Calculated properties

With DFT (r2SCAN), we obtain for Sc₂VAuN [P4/mmm] a resistivity–mean free path product along the worst axis of 36.4 ×10⁻¹⁶ Ω m². Calculations on Ta2CoP [P21/m] with DFT (r2SCAN) yield a resistivity–mean free path product along the worst axis of 27.7 ×10⁻¹⁶ Ω m² and a current spin polarisation P of 24 %. With DFT (r2SCAN), we obtain for Y2Ni4CuGe3 [P-4m2] a resistivity–mean free path product along the worst axis of 16.8 ×10⁻¹⁶ Ω m². Calculations on Ba2Pt4AgGa3 [P-4m2] with DFT (r2SCAN) yield a resistivity–mean free path product along the worst axis of 36.3 ×10⁻¹⁶ Ω m². With DFT (r2SCAN), we obtain for Ni₁₂Cu₂Si₇ [P-6] a resistivity–mean free path product along the worst axis of 17.5 ×10⁻¹⁶ Ω m². Calculations on La₂YGa₂ [P4/mbm] with DFT (r2SCAN) yield a resistivity–mean free path product along the worst axis of 22.5 ×10⁻¹⁶ Ω m². Calculations on IrAgGa4 [Cmmm] with DFT (r2SCAN) yield a resistivity–mean free path product along the worst axis of 17.1 ×10⁻¹⁶ Ω m². With r²SCAN+rVV10, we obtain for SrPdBi2 [Cmcm] a resistivity–mean free path product along the worst axis of 52.6 ×10⁻¹⁶ Ω m². Calculations on La₃Pt₂Cu₄ [C2/m] with DFT (r2SCAN) yield a resistivity–mean free path product along the worst axis of 19.2 ×10⁻¹⁶ Ω m². With DFT (r2SCAN), we obtain for TiPdCu [I4mm] a resistivity–mean free path product along the worst axis of 19.5 ×10⁻¹⁶ Ω m². Calculations on NdTe2 [P4/nmm] with r²SCAN+rVV10 yield a resistivity–mean free path product along the worst axis of 890 ×10⁻¹⁶ Ω m². With DFT (r2SCAN), we obtain for ScRh6Ga5 [Cmmm] a resistivity–mean free path product along the worst axis of 21.9 ×10⁻¹⁶ Ω m². Calculations on AgGa₆Al₁₂ [R-3] with DFT (r2SCAN) yield a resistivity–mean free path product along the worst axis of 12.1 ×10⁻¹⁶ Ω m². Calculations on Mg₅NbIr₆ [Immm] with DFT (r2SCAN) yield a resistivity–mean free path product along the worst axis of 16.2 ×10⁻¹⁶ Ω m². Calculations on InSb₂Se [P2₁/m] with r²SCAN+rVV10 yield a resistivity–mean free path product along the worst axis of 246 ×10⁻¹⁶ Ω m². Calculations on Hf₂RhIn [P4/mmm] with DFT (r2SCAN) yield a resistivity–mean free path product along the worst axis of 15.8 ×10⁻¹⁶ Ω m². With DFT (r2SCAN), we obtain for YSc₃Fe₈ [R3m] a resistivity–mean free path product along the worst axis of 16.0 ×10⁻¹⁶ Ω m² and a current spin polarisation P of 51 %. Calculations on Ti₂Pt₃Zn [C2/m] with DFT (r2SCAN) yield a resistivity–mean free path product along the worst axis of 41.8 ×10⁻¹⁶ Ω m². With DFT (r2SCAN), we obtain for Nb₅Rh₆Pd [Immm] a resistivity–mean free path product along the worst axis of 17.7 ×10⁻¹⁶ Ω m². Calculations on Sr₃Mg₄Sn₄ [Immm] with DFT (r2SCAN) yield a resistivity–mean free path product along the worst axis of 344 ×10⁻¹⁶ Ω m². Calculations on HfNiAuAl [P-3m1] with DFT (r2SCAN) yield a resistivity–mean free path product along the worst axis of 31.2 ×10⁻¹⁶ Ω m². With r²SCAN+U+rVV10, we obtain for NaMn₃I₈ [R-3m] a resistivity–mean free path product along the worst axis of 79.1 ×10⁻¹⁶ Ω m² and a current spin polarisation P of 100 %. With DFT (r2SCAN), we obtain for Y₄Pd₃Ga [Pmm2] a resistivity–mean free path product along the worst axis of 46.9 ×10⁻¹⁶ Ω m². With DFT (r2SCAN), we obtain for Ba2LaAg6 [P6/mmm] a resistivity–mean free path product along the worst axis of 28.0 ×10⁻¹⁶ Ω m². Calculations on In₃Ga₁₃ [Pmm2] with DFT (r2SCAN) yield a resistivity–mean free path product along the worst axis of 11.9 ×10⁻¹⁶ Ω m². With DFT (r2SCAN), we obtain for ScNiIn2 [Cmcm] a resistivity–mean free path product along the worst axis of 28.4 ×10⁻¹⁶ Ω m². Calculations on Co₄Ni₃ [P6₃/m] with DFT (r2SCAN) yield a resistivity–mean free path product along the worst axis of 10.1 ×10⁻¹⁶ Ω m² and a current spin polarisation P of 86 %. With r²SCAN+rVV10, we obtain for Ca2GaBr [P21/m] a resistivity–mean free path product along the worst axis of 551 ×10⁻¹⁶ Ω m². With DFT (r2SCAN), we obtain for YSn [Cmcm] a resistivity–mean free path product along the worst axis of 36.1 ×10⁻¹⁶ Ω m² and a current spin polarisation P of -1 %. With DFT (r2SCAN), we obtain for Ti₂NbMo [C2/m] a resistivity–mean free path product along the worst axis of 14.8 ×10⁻¹⁶ Ω m². With DFT (r2SCAN), we obtain for Ba₈RhAu₂In [P2/m] a resistivity–mean free path product along the worst axis of 52.5 ×10⁻¹⁶ Ω m². Calculations on LaHf₄N₆ [Cmcm] with DFT (r2SCAN) yield a resistivity–mean free path product along the worst axis of 98.7 ×10⁻¹⁶ Ω m².